Simulation summary

[WC] La2NiAl4Ge2 (space group I4/mmm), strontium replacing lanthanum, 1 in 8: density of states N(E) averaged over approximately E_F ± 0.4 eV = 0.448 states/eV per atom
[MACE-MPA-0 (machine-learned potential)] CoCu3Al4 (space group P4/mmm) (remark: without LO-TO splitting): highest Γ-point phonon frequency = 343 1/cm
[r2SCAN+rVV10] V4ZnGeC2 (space group P-6m2): V/N = 11.7 Å³ per atom
[r2SCAN-L] SrIr2Ge2 (space group I4/mmm): density of states N(E) averaged over approximately E_F ± 0.2 eV = 0.249 states/eV per atom
[r²SCAN] Sc3As2 (space group Pnma), neutral scandium vacancy (site 1 of 3), 40-atom cell: mean radial shift ⟨Δr⟩ of the defect's first neighbours (negative if inward) = 0.057 Å, largest displacement magnitude among host-lattice atoms = 0.124 Å
[SCAN] Hf6ReW2Pt3 (space group Cmmm) (remark: doubtful: it includes the strain energy of another functional's geometry): formation energy = -0.77 eV/atom
[vdW-DF2] Co8Pt3 (space group C2/m), (100) surface, 11.7 Å film (remark: doubtful: it includes the strain energy of another functional's geometry): surface energy per unit area = 1.81 J/m2
[PBEsol] Pt4BiSb3As4 (space group R3): calculated band gap E_g = 0.00 eV
[HSE06] Ca2Ni4ZnP3 (space group P-4m2), neutral calcium vacancy, 30-atom cell: density of states N(E) averaged over approximately E_F ± 0.4 eV = 0.356 states/eV per atom
[HSE06] Si15C (space group Cmm2), neutral C interstitial, 32-atom cell: calculated largest gap near E_F = 0.741 eV, calculated energy gap between occupied and unoccupied states = 0.741 eV
[PBEsol] HfAsP (space group P4/nmm), vanadium replacing hafnium, 1 in 8: density of states N(E) averaged over approximately E_F ± 0.4 eV = 0.349 states/eV per atom
[MEAM (force field)] V10Co (space group C2/m): minimum optical phonon frequency ω_min at the Γ point (imaginary modes negative) = 127.3 1/cm
[HSE06] Nb4WCr3N4 (space group P4mm), neutral niobium vacancy (site 2 of 4), 48-atom cell, from the pure elements (remark: doubtful: it includes the strain energy of another functional's geometry): E_form = 4.36 eV
[sX-LDA] RbSnCl2I (space group P-1), neutral Cl vacancy, 30-atom cell: calculated largest gap near E_F = 1.315 eV, calculated energy gap between occupied and unoccupied states = 0.859 eV, total magnetic moment per cell = 1 Bohr magnetons, largest atomic spin magnetic moment = 0.313 Bohr magnetons
[PBEsol] Li9SbAs2 (space group Immm): isotropic aggregate V_P = 5.073 km/s, transverse elastic wave velocity in the polycrystal = 3.184 km/s, Debye temperature derived from elastic moduli = 422.6 K
[HSE06] Ba3RuN3 (space group P6_3/m), neutral nitrogen vacancy, 28-atom cell, from the pure elements (remark: doubtful: it includes the strain energy of another functional's geometry): E_form = 0.40 eV